Simulation summary

| Formula | Space group | Functional | Result |
|---|---|---|---|
| tetragonal Ba₂Pd₃RhSn₄ | P4̄m2, #115 | DFT (r2SCAN) | avg. Bader charge (Ba) 1.29 e; avg. Bader charge (Rh) -0.78 e; avg. Bader charge (Pd) -0.84 e; avg. Bader charge (Sn) 0.18 e |
| triclinic O₁₁P₄Zn | P1̄, #2 | hybrid DFT (HSE06) | theoretical electronic band gap 6.90 eV |
| trigonal As₂C₂Ta₃V | P3m1, #156 | DFT (r2SCAN) | d_NN(V–C) 2.13 Å; d_NN(Ta–C) 2.20 Å; d_NN(V–As) 2.56 Å; d_NN(Ta–As) 2.65 Å |
| rhombohedral Cl₈CsNpZn₂ | R3̄, #148 | r²SCAN+rVV10 | Np-projected spin moment magnitude from a calculation with spin-orbit coupling 3.56 μ_B; net μ_spin (SOC) 3.88 μB per formula unit |